With PBEsol, we obtain for CaHgI2(11-20) (R-3m) (slab thickness = 11.0 Å) an electron affinity (EA) of 2.54 eV.